DFT results

[DFT (r2SCAN)] ordered Sc2Se2.5S0.5 (space group Pm): calculated band gap = 1.36 eV
[rev-vdW-DF2] Lu2HfC2 (space group Immm): volume = 16.4 Å³ per atom
[HSE12] Ag2In2SeS3 (space group C2), +1.5% biaxial strain in the (001) plane: lowest optical phonon at the zone centre (negative if imaginary) = 38.25 cm⁻¹
[DFT (r2SCAN)] In3Ga3Sb2P4 (space group Cm): hole mass (harmonic mean over directions) = 0.162 m_e, highest zone-centre vibration of the computed cell = 342.9 cm⁻¹, energy of mixing from InGaP2 and InGaSb2 in the Cm structure = 47.56 meV/atom